Calculated properties

Calculations on KAgZrTeSe2 (space group P21/m) with r2SCAN+rVV10 yield a dNN(Ag–Se) of 2.62 Å, a dNN(Zr–Se) of 2.73 Å, a dNN(Ag–Te) of 2.82 Å and a dNN(K–Se) of 3.26 Å.
With r2SCAN+rVV10, we obtain for Sr2LaIr (space group Amm2) a dNN(La–Ir) of 2.92 Å and a dNN(Sr–Ir) of 3.10 Å.